Calculated properties

Calculations on a neutral germanium vacancy (VGe) (site 7 of 9) in ordered Ge0.9Si0.1 (Cm) (30-atom cell, Si-rich) with RPBE (remark: doubtful: it includes the strain energy of another functional's geometry) yield an E_f of 1.08 eV.

With PET-OMat-S (machine-learned potential), we obtain for a silicon carbide(11-20) slab (P-6m2) (9.3 Å film) an E_surf of 2.09 J/m². Experiment gives SiC (phase not stated) a mean surface energy of 2.8 J/m² (ceramic).

Calculations on HfTi2SnO8 (Imm2) with r2SCAN yield an effective mass of electrons of 0.92 mₑ.

Calculations on lithium gallium selenide (R3m) with PBE yield a lattice parameter a of 4.055 Å, a unit-cell parameter c of 20.38 Å, a ρ of 4.027 g/cm³, an average nearest-neighbor distance of 2.411 Å and a min. internuclear distance of 2.316 Å. In experiments on LiGaSe2 (Pna21), the density is 4.24 g/cm³ (single crystal, calculated from X-ray cell).

Calculations on a neutral phosphorus vacancy (VP) in dicobalt phosphide (I4/mmm) (under +1.5% of biaxial strain in the (001) plane, 24-atom cell) with PBEsol yield a net spin magnetic moment per cell of 3.322 μB and a maximum site-projected spin moment of 0.397 μB.

Calculations on a film, in (100) orientation, of manganese phosphide (about 10 Å thick, with As for the outermost P) with r2SCAN (remark: doubtful) yield an E_vac − EF of 4.81 eV.

With LDA, we obtain for a neutral gallium-on-selenium antisite (GaSe) in a sheet of ordered GaSe0.5S0.5 (32-atom cell) (remark: doubtful) an E_vac − EF of 5.37 eV.

With HSEsol, we obtain for the (11-20) surface of Hg2Zn3S5 (R3m) (7.8 Å film) a calculated smallest direct gap of 2.404 eV.

Calculations on A-type Y2O3 (P-3m1) with MACE-MPA-0 (machine-learned potential) yield an E_form of -3.64 eV/atom. In experiments on Y2O3 (Ia-3), the formation enthalpy is -1908.5 kJ/mol.

Calculations on YSc4N5 (I4/mmm) with PW91 (remark: doubtful: it includes the strain energy of another functional's geometry) yield an E_form of -2.12 eV/atom.

Calculations on a palladium ditelluride(10-10) slab (P-3m1) (7.1 Å film) with PBE yield an E_vac − EF of 4.79 eV.

Calculations on a 2D sheet of CrNbS4 (Cm) (2 layers) with PBE yield an E_vac − EF of 6.03 eV.

With PBEsol, we obtain for InGaSb2 (P3m1) an average volume per atom of 31.4 Å^3/atom.

Calculations on a neutral tantalum vacancy (VTa) (3-fold site) in tantalum nitride (P-62m) (36-atom cell, Ta-rich) with TPSS (remark: doubtful: it includes the strain energy of another functional's geometry) yield an E_f of 4.61 eV.

With rev-vdW-DF2, we obtain for a 2D sheet of NbSeTe (P63mc) (3 layers) a density of electronic states g(E) within roughly 0.2 eV on either side of the Fermi level of 1.031 states/eV per atom.

Calculations on tin on the germanium site (SnGe) in WSiGe (Cmmm) (12.5% Sn) with LDA yield a lattice parameter a of 4.607 Å, a length of lattice vector b of 8.016 Å, a unit-cell parameter c of 4.600 Å, an average distance from the impurity site to the 10 nearest atoms of 2.714 Å and a lattice volume change on a per-atom basis of 2.020 %.

Calculations on the (100) surface of InBi (P4/nmm) (4.9 Å film) with PBEsol yield an E_surf of 0.40 J/m².

Calculations on Hf2NbC3 (Immm) with PBE (remark: doubtful: it includes the strain energy of another functional's geometry) yield a ΔH_mix relative to HfC (Fm-3m) and NbC (Fm-3m) of -14.21 meV per atom.

With optB88-vdW, we obtain for a 2D sheet of ZrSeTe (P3m1) (3 layers) a density of electronic states g(E) within roughly 0.2 eV on either side of the Fermi level of 0.241 states/eV per atom.

With r2SCAN, we obtain for oxygen on the nitrogen site (ON) (site 3 of 4) in ordered Y3Sc0.5Ga0.5N4 (C2/m) (12.5% O) a lattice parameter a of 22.21 Å, a length of lattice vector b of 3.428 Å, a unit-cell parameter c of 5.817 Å, an average distance from the impurity site to the 6 nearest atoms of 2.535 Å and a lattice volume change on a per-atom basis of 1.541 %.

With PBE, we obtain for tungsten on the molybdenum site (WMo) in double perovskite barium iron molybdate (Fm-3m) (1 in 4) a density of electronic states g(E) within roughly 0.4 eV on either side of the Fermi level of 0.218 states/eV per atom, a spin polarization P close to the Fermi level of -97.59 %, a net spin magnetic moment per cell of 16 μB and a maximum site-projected spin moment of 3.575 μB.

Calculations on a gadolinium orthogallate(001) slab (C2/m) (17.3 Å film) with PBEsol yield an ionization energy of 5.34 eV.

With optB86b-vdW, we obtain for a sheet of GaAlTe2 (remark: doubtful) an ionization energy of 5.29 eV.

With PBEsol, we obtain for aluminum on the silicon site (AlSi) in magnesium metasilicate (C2/m) (16.7% Al) a net spin magnetic moment per cell of 1 μB and a maximum site-projected spin moment of 0.346 μB.